Experiment gives ZrTiAs (I4/mmm) a = 3.793, c = 14.802 Å (La2Sb type).
Task: estimate the r2SCAN meta-GGA result for ZrTiAs (I4/mmm).
Answer: unit-cell edge length a 3.779 Å and c-axis lattice parameter 14.871 Å

Q: What does RPBE give for Cl substitution for Al at the coincidence-lattice interface between Al3Sc(111) and O-terminated α-quartz SiO2(0001) (0.87 nm² of interface per solute atom, surface cell ratio 3:4, relative rotation 30°, residual SiO2 strain 1.7% / 1.7%) (remark: the same calculation in r2SCAN missed its lab check; an idealized interface, with no sites tried inside the SiO2; the partner has distorted; a lower structure may exist; a lower, rearranged form isn't counted; the conductor would break within itself first; the fracture surfaces are metastable; the bare oxygen-rich face may have a lower form)?
A: The Rice-Wang ΔW_sep per solute, solute retained on the cleaved Al3Sc surface (< 0 embrittling) is -0.37 eV.

Task: estimate the unimolecular rate theory on r2SCAN-D4//PBE0-D3(BJ) result for gaseous Al(N(CH3)2)2Cp (10 Pa mixed with 100 Pa of N2) (remark: the same calculation in ωB97M-V missed its lab check on main-group rates).
Answer: log10 k_uni (k_uni in s⁻¹, summed over all one-step decomposition channels) at 100 °C -9.6, log10 k_uni (k_uni in s⁻¹, summed over all one-step decomposition channels) at 200 °C -4.7, log10 k_uni (k_uni in s⁻¹, summed over all one-step decomposition channels) at 300 °C -1.6, log10 k_uni (k_uni in s⁻¹, summed over all one-step decomposition channels) at 400 °C 0.6 and T_dec (total one-step unimolecular decomposition rate = 0.01 s⁻¹) 285 °C

Q: What does scalar-relativistic LDA give for the Kr–Sb pair (neutral atoms, isolated) (lowest-energy electronic solution found, head-on encounter, energy as ECM) (remark: not checked against measurements)?
A: The r_min(E = 1 eV) is 2.605 Å, the r_min(E = 3 eV) is 2.156 Å, the r_min(E = 10 eV) is 1.824 Å, the r_min(E = 30 eV) is 1.529 Å, the r_min(E = 100 eV) is 1.204 Å and the r_min(E = 300 eV) is 0.933 Å.

Q: What does HSE06 hybrid DFT give for substitutional C on the Si site near the SiO2/4H-SiC(1-100) interface (in 4H-SiC, 2.0 Å from interface 1, site coordinated by 4 C) (remark: one site in one model; this method missed its lab check)?
A: The isotropic C-13 hyperfine coupling of the atom with the most spin at charge state -1 is 133.0 MHz.

Q: What does r2SCAN meta-GGA give for an In interstitial defect (In_i) in MgO (magnesium oxide) (No. 225) (in the lowest-lying minimum on its diffusion path) (remark: a rival form or path lies close; not checked against measurements)?
A: The charge-state +1 relaxation volume, Fermi level pinned to the valence band edge is 38.3 Å^3 and the V_rel (q = +1, EF = CBM) is 48.1 Å^3.

Q: What does rev-vdW-DF2 give for an ordered monolayer of the phosphonic acid C11H25O3P (R-PO(OH)2 → RPO3H* + ½ H2, R = undecyl) on clean copper (100) surface (5.26 × 10¹⁴ molecules/cm², 2 per cell) (remark: this kind of calculation missed its lab check; such tilts were far too large; a proton has passed between the heads, so the equation gives their average form)?
A: The average angle between the molecular tails and the surface normal is 24 degrees.

Task: estimate the r2SCAN meta-GGA result for an O atom (bonded to 2 In and 2 Zn; 3.12 Å from the defect) at interstitial H (charge -1; as H on metal; nearest metals In at 1.8 Å, Ga at 1.9 Å, Zn at 3.3 Å, In at 3.4 Å and In at 3.4 Å) in a-InGaZnO (In:Ga:Zn = 2:2:1) (remark: not checked against measurements; a learned potential made the glass; usually not the lowest form at this charge; includes a lasting rearrangement of the glass; without the cell's charged background, about 0.2 eV higher per unit of positive charge; with the core hole its sign may differ).
Answer: O 1s XPS binding energy shift (initial-state approximation) referenced to the mean of all O sites in the defect-free film -0.16 eV and initial-state oxygen 1s core-electron binding energy minus that of the same atom without the defect -0.03 eV

Task: estimate the scalar-relativistic CCSD(T) result for an isolated pair of neutral Be and Si atoms (lowest electronic state found, relative to the separate atoms) (remark: not checked against measurements).
Answer: interatomic potential energy U(r) at r = 0.6 Å 111.6 eV, interatomic potential energy U(r) at r = 0.7 Å 69.11 eV, interatomic potential energy U(r) at r = 0.8 Å 45.51 eV, interatomic potential energy U(r) at r = 0.9 Å 31.46 eV, interatomic potential energy U(r) at r = 1 Å 22.38 eV and interatomic potential energy U(r) at r = 1.1 Å 16.07 eV

Task: estimate the HSE06 on r2SCAN geometries result for an O atom (bonded to 1 In, 1 Ga and 2 Zn; 2.71 Å from the defect) at an O vacancy holding two H (charge 0; as two H on metals; the missing O was bonded to 2 In and 2 Ga; nearest metals Ga at 1.7 Å, Ga at 2.2 Å, In at 2.4 Å, In at 2.4 Å and Zn at 3.6 Å) in a-InGaZnO (In:Ga:Zn = 4:2:3) (remark: such values missed their lab check; a learned potential made the glass).
Answer: ¹⁷O quadrupolar coupling constant C_Q -1.83 MHz

Q: What does DD-PBE0 on HSE06 geometries give for a Ru interstitial defect (Ru_i) in monoclinic HfO2 (No. 14) (charge +3, spin 1/2, about Ci symmetry, nucleus: Ru with 6 O at 1.98 to 2.18 Å and 2 Hf at 2.58 Å, part of the defect and with the most spin)?
A: The net spin within the atom's Voronoi cell is 0.789 electrons.

Q: What does r2SCAN with half a core hole give for an O atom (neighbours Zn at 1.88 Å (which has 4 O), Zn at 1.94 Å (3 O), In at 2.11 Å (5 O), Zn at 2.41 Å (5 O); 3.21 Å from the defect) at an O vacancy (charge 0; the missing O was bonded to 1 Ga and 3 Zn; nearest metals Zn at 1.5 Å, Zn at 1.6 Å, Zn at 1.9 Å, Ga at 2.6 Å and Zn at 3.1 Å) in a-InGaZnO (In:Ga:Zn = 1:3:6) (1 eV broadening applied, energy calibrant: measured ZnO peak) (remark: such values missed their lab check; a learned potential made the glass; includes a lasting rearrangement of the glass)?
A: The E_onset (O K-edge, σ = 0.25 Mb) is 531.36 eV, the center of gravity of the O K-edge absorption from 528 to 548 eV is 538.58 eV, the O K-edge NEXAFS peak position (1st of 3) is 533.7 eV, the photon energy of O K-edge absorption peak 2 of 3 is 536.8 eV and the energy of the 3rd of 3 peaks in the O K-edge XAS spectrum is 539.1 eV.